1. RuAl(110)/Mg-terminated KMgF₃(001) interface: r2SCAN+rVV10 (remark: this method failed a lab check: a work of adhesion's change between two substrates) work of separation 0.52 J/m², work of adhesion (at most twice the metal's surface energy) 0.52 J/m², contact angle 144 degrees
2. film of Cmcm TiSi₂(010) on P6₃mc InN(101̄0): r2SCAN+rVV10 (remark: this method failed a lab check: work of separation) work of separation 2.68 J/m²